* ordered ZnSe0.5Te0.5 [P3m1], (11-20) plane strained biaxially by +1.5%, remaining dimensions unchanged: PET-OMat-S (machine-learned potential) (remark: without LO-TO splitting) highest phonon wavenumber at q = 0 (without LO–TO splitting) 184 cm^-1
* 1T-NbTe2 [P-3m1]: PBE+D3(BJ) lowest optical phonon frequency at Γ (imaginary shown as negative) 112.4 cm^-1
* Ga3P2As [Imm2], uniaxially strained by -2.4% along [001]: PBE electron band mass 0.07 m_e
* In2Al2PSb3 [Pmm2]: PBEsol calculated band gap Eg 0.35 eV
* PdAu4 [C2/m], +3% biaxial strain in the (010) plane, other dimensions held: PBEsol mean nearest-neighbour (NN) spacing 2.876 Å, shortest Pd–X distance (X in the first shell) 2.874 Å, maximum distance from Pd to its first-shell neighbors 2.956 Å
* MnCdPI [P3m1]: PET-OMat-S (machine-learned potential) bulk modulus K 39 GPa
* MgCdZn2O4 [P3m1], -2.25% biaxial strain in the (0001) plane: PBE calculated smallest valence-to-conduction band gap at the same k-point 0.423 eV
* ZrPtSi2 [Pmc21], uniaxially strained by +2% along [010]: WC electronic density of states near the Fermi level (within about 0.2 eV) 0.491 states/eV per atom